{"compound": "K2 Sb4 Zn1", "space_group": "I-42d", "method": "DFT-PBE", "ρ_calc [g/cm3]": 4.24, "formation energy with respect to competing phases [meV per atom]": 37, "cohesive energy per atom [eV per atom]": 2.22}
{"compound": "Cu1 Li1 Pd1 Sb1", "space_group": "F-43m", "method": "DFT (r2SCAN)", "ρ_calc [g/cm3]": 8.04, "formation energy with respect to competing phases [meV per atom]": 71, "cohesive energy per atom [eV per atom]": 3.42, "electronic DOS g(EF) [per eV per atom]": 0.28}
{"compound": "arsenopyrite-type RuSbTe", "space_group": "P2_1/c", "method": "optB86b-vdW", "ρ_calc [g/cm3]": 8.69, "formation energy with respect to competing phases [meV per atom]": -25, "lab value": "density 8.87 g/cm³ (arsenopyrite type, 298 K, X-ray density)"}
{"compound": "rock-salt InN", "space_group": "Fm-3m", "method": "DFT (r2SCAN)", "ρ_calc [g/cm3]": 8.48, "cohesive energy per atom [eV per atom]": 3.52, "lab value": "InN (P63mc): density 6.88 g/cm³; InN (wurtzite, P63mc): cohesive energy 3.98 eV per atom"}
{"compound": "O3 W1", "space_group": "P31m", "method": "r2SCAN+U", "ρ_calc [g/cm3]": 6.36, "formation energy with respect to competing phases [meV per atom]": 13, "lab value": "O3 W1 (α): density 7.29 g/cm³ (theoretical (X-ray) density)"}
{"compound": "Au1 Lu1 Si1", "space_group": "P-6m2", "method": "DFT (r2SCAN)", "ρ_calc [g/cm3]": 11.66, "formation energy with respect to competing phases [meV per atom]": -23, "cohesive energy per atom [eV per atom]": 4.96, "electronic DOS g(EF) [per eV per atom]": 0.138}
{"compound": "O5 Sn1 Ti2", "space_group": "Pmmn", "method": "DFT (r2SCAN)", "ρ_calc [g/cm3]": 4.76, "formation energy with respect to competing phases [meV per atom]": 127, "cohesive energy per atom [eV per atom]": 6.07}
{"compound": "Ag1 B2", "space_group": "P-6m2", "method": "DFT-PBEsol", "ρ_calc [g/cm3]": 6.39, "electronic DOS g(EF) [per eV per atom]": 0.38}
{"compound": "PbMg(CO3)2", "space_group": "R-3", "method": "DFT (r2SCAN)", "ρ_calc [g/cm3]": 5.02, "formation energy with respect to competing phases [meV per atom]": -2, "cohesive energy per atom [eV per atom]": 5.53}
{"compound": "As3 B1 Nb4", "space_group": "R3m", "method": "DFT (r2SCAN)", "ρ_calc [g/cm3]": 7.76, "formation energy with respect to competing phases [meV per atom]": 30, "electronic DOS g(EF) [per eV per atom]": 0.28}
{"compound": "SrAuIn2", "space_group": "Cmcm", "method": "DFT (r2SCAN)", "ρ_calc [g/cm3]": 8.36, "formation energy with respect to competing phases [meV per atom]": 6, "cohesive energy per atom [eV per atom]": 3.14, "electronic DOS g(EF) [per eV per atom]": 0.31}
{"compound": "In1 Mo2 S4", "space_group": "R-3m", "method": "DFT (r2SCAN)", "ρ_calc [g/cm3]": 5.22, "formation energy with respect to competing phases [meV per atom]": 40, "cohesive energy per atom [eV per atom]": 4.44, "electronic DOS g(EF) [per eV per atom]": 0.47}
{"compound": "NaLi3S2", "space_group": "Pmn21", "method": "r2SCAN+rVV10", "ρ_calc [g/cm3]": 1.91, "formation energy with respect to competing phases [meV per atom]": 44, "cohesive energy per atom [eV per atom]": 3.44}
{"compound": "Pt3Ga2Al3Si", "space_group": "P3m1", "method": "DFT (r2SCAN)", "ρ_calc [g/cm3]": 9.10, "formation energy with respect to competing phases [meV per atom]": 11, "cohesive energy per atom [eV per atom]": 5.04, "electronic DOS g(EF) [per eV per atom]": 0.34}
{"compound": "Ni3 S8 Ta2", "space_group": "Pbam", "method": "DFT (r2SCAN)", "ρ_calc [g/cm3]": 5.37, "formation energy with respect to competing phases [meV per atom]": -33, "cohesive energy per atom [eV per atom]": 4.99}
{"compound": "Y2AsO4(N3)", "space_group": "C2", "method": "r2SCAN+rVV10", "ρ_calc [g/cm3]": 4.13, "formation energy with respect to competing phases [meV per atom]": 135, "cohesive energy per atom [eV per atom]": 5.84}